First-principles data

TiWSi2 (space group Pm), +1.6% uniaxial strain along [100], other dimensions held by PET-MAD-S 1.6 (machine-learned potential) (remark: doubtful: it relaxed to a cell whose proportions differ from the given one's by over 8%) -> energy relative to the unstrained cell 4.501 meV/atom, uniaxial stress, positive in tension 6.093 GPa
La2Pt3Pd3 (space group P-4m2), +2% biaxial strain in the (100) plane, other dimensions held by DFT-LDA -> energy relative to the unstrained cell 14.72 meV/atom, mean in-plane stress, positive in tension 6.319 GPa
GeSc2SeTe3 (space group Imm2), +4.5% biaxial strain in the (100) plane, other dimensions held by MACE-MPA-0 (machine-learned potential) -> energy relative to the unstrained cell 28.38 meV/atom, mean in-plane stress, positive in tension 3.119 GPa
GaCuAsCl (space group I2_12_12_1), -2.4% biaxial strain in the (100) plane, other dimensions held by PET-OMat-S (machine-learned potential) -> energy relative to the unstrained cell 7.334 meV/atom, mean in-plane stress, positive in tension -2.268 GPa
CdNaSb (space group Pnma), +2.4% biaxial strain in the (100) plane, other dimensions held by r²SCAN -> energy relative to the unstrained cell 8.957 meV/atom, mean in-plane stress, positive in tension 2.088 GPa
SiO2 (space group Fd-3m), -2.4% uniaxial strain along [111] by GGA-PBEsol -> energy relative to the unstrained cell 6.401 meV/atom, uniaxial stress, positive in tension -4.902 GPa
PtK2C2 (space group P-3m1), -1% biaxial strain in the (0001) plane by PBE0 (remark: doubtful: it includes the strain energy of another functional's geometry) -> energy relative to the unstrained cell 0.794 meV/atom
BaSrHf2O6 (space group P4/mmm), -0.8% uniaxial strain along [100] by AM05 -> energy relative to the unstrained cell 0.926 meV/atom, uniaxial stress, positive in tension -2.664 GPa
Zn2Ta (space group Fd-3m), +0.5% uniaxial strain along [111] by PET-OMat-S (machine-learned potential) -> energy relative to the unstrained cell 0.260 meV/atom, uniaxial stress, positive in tension 1.082 GPa
PbCl2-type BaI2, +1.5% uniaxial strain along [100] by GGA-PBE -> energy relative to the unstrained cell 0.595 meV/atom, uniaxial stress, positive in tension 0.289 GPa
ordered SnS1.5Se0.5 (space group Ima2), +1% biaxial strain in the (001) plane by PET-OMat-S (machine-learned potential) -> energy relative to the unstrained cell 1.190 meV/atom, mean in-plane stress, positive in tension 0.748 GPa
CuAl (space group R-3m), +0.5% uniaxial strain along [0001] by PET-OMAD-S (machine-learned potential) -> energy relative to the unstrained cell 0.327 meV/atom, uniaxial stress, positive in tension 1.576 GPa
cubic AlLaO3, +2.25% shear strain between [110] and [001] by GGA-PBE -> energy relative to the unstrained cell 2.643 meV/atom, shear stress 3.379 GPa
V2O5, sheet, +1.2% uniaxial strain along a shortest lattice vector by PET-OMAD-S+D3(BJ) (machine-learned potential) -> energy relative to the unstrained cell 0.825 meV/atom, uniaxial stress, positive in tension 0.808 N/m
MoSiC2 (space group P3m1), +3% uniaxial strain along [0001] by PET-OMat-S (machine-learned potential) -> energy relative to the unstrained cell 10.28 meV/atom, uniaxial stress, positive in tension 10.22 GPa
Ti5Te2Se2 (space group C2/m), -3.6% biaxial strain in the (100) plane, other dimensions held by PET-OMAD-S (machine-learned potential) -> energy relative to the unstrained cell 29.78 meV/atom, mean in-plane stress, positive in tension -7.766 GPa
GaTlIn2Te4 (space group I222), -3.6% biaxial strain in the (100) plane, other dimensions held by PET-OMat-S (machine-learned potential) -> energy relative to the unstrained cell 12.29 meV/atom, mean in-plane stress, positive in tension -1.843 GPa
AlTi3C2 (space group P6_3/mmc), +3% uniaxial strain along [11-20], other dimensions held by PET-MAD-S 1.6 (machine-learned potential) -> energy relative to the unstrained cell 11.21 meV/atom, uniaxial stress, positive in tension 9.271 GPa
CoPtO2 delafossite, -4.5% uniaxial strain along [11-20], other dimensions held by GGA-PBEsol (remark: doubtful) -> energy relative to the unstrained cell 27.91 meV/atom
CoPd (space group Pmmn), +1.5% biaxial strain in the (010) plane by MEAM (force field) (remark: doubtful: it relaxed to a cell whose proportions differ from the given one's by over 8%) -> energy relative to the unstrained cell 8.960 meV/atom, mean in-plane stress, positive in tension 7.171 GPa
Ag2Cu3NiSn2 (space group Amm2), +2% biaxial strain in the (001) plane, other dimensions held by CHGNet 0.3.0 (machine-learned potential) -> energy relative to the unstrained cell 7.924 meV/atom, mean in-plane stress, positive in tension 3.770 GPa
MnLiO2 (space group P-1), -3% biaxial strain in the (001) plane by MACE-MPA-0+D3(BJ) (machine-learned potential) -> energy relative to the unstrained cell 19.97 meV/atom, mean in-plane stress, positive in tension -11.58 GPa
PtPd3Ge2Si2 (space group Pm), +4.5% shear strain between [010] and [001] by MACE-MPA-0 (machine-learned potential) -> energy relative to the unstrained cell 5.326 meV/atom, shear stress 2.421 GPa
WMo3Se8 (space group P-6m2), -1% uniaxial strain along [1-100] by PBE+D3(BJ) -> energy relative to the unstrained cell 1.128 meV/atom, uniaxial stress, positive in tension -1.843 GPa
PbZrBa2O6 (space group Fm-3m), +2% biaxial strain in the (111) plane by TPSS -> energy relative to the unstrained cell 9.094 meV/atom, mean in-plane stress, positive in tension 4.832 GPa
PbBaO3 (space group Imma), -1.5% uniaxial strain along [100] by DFT-LDA -> energy relative to the unstrained cell 1.913 meV/atom, uniaxial stress, positive in tension -2.506 GPa
CuAu-I Al0.5Ga0.5As, -3% biaxial strain in the (110) plane by PBE+D3 -> energy relative to the unstrained cell 14.78 meV/atom, mean in-plane stress, positive in tension -3.664 GPa
NiBrI (space group R3m), +3% biaxial strain in the (0001) plane by MACE-MPA-0+D3(BJ) (machine-learned potential) -> energy relative to the unstrained cell 12.22 meV/atom, mean in-plane stress, positive in tension 2.366 GPa
SnSi3O8 (space group C2/m), -3% uniaxial strain along [010], other dimensions held by PET-MAD-S 1.6 (machine-learned potential) -> energy relative to the unstrained cell 16.87 meV/atom, uniaxial stress, positive in tension -21.36 GPa
antiperovskite PbCa3O (space group Pm-3m), -1% uniaxial strain along [110] by GGA-PBEsol -> energy relative to the unstrained cell 0.783 meV/atom, uniaxial stress, positive in tension -1.153 GPa
delafossite InCuO2 (space group R-3m), -3% biaxial strain in the (0001) plane by GGA-PBEsol -> energy relative to the unstrained cell 15.72 meV/atom, mean in-plane stress, positive in tension -6.126 GPa
eulytite (Bi4Si3O12), +0.8% uniaxial strain along [001] by PET-MAD-S 1.6 (machine-learned potential) -> energy relative to the unstrained cell 0.359 meV/atom, uniaxial stress, positive in tension 1.005 GPa